First-principles data

Co₃Ga in P6₃/mmc, hexagonal | r²SCAN | formation energy from the elements: -0.01 eV atom⁻¹
ZrMn₄Si₂ in P4₂/mnm, tetragonal, (211)-oriented surface | r²SCAN | surface energy σ: 1.84 J m⁻²
TaPt2B in Cmcm, no spin | r²SCAN | volume per atom: 13.5 Å³/atom
Cu₂PdGeO₅ in Cmc2₁, orthorhombic | r²SCAN (remark: the magnetic order is undecided) | magnetic moment: 0.06 μB/atom